First-principles data

r2SCAN gives SrPbHfTiO6 (Pm) (at 6 GPa) (remark: doubtful) a hole effective mass mh* harmonically averaged over directions of 1.604 mₑ.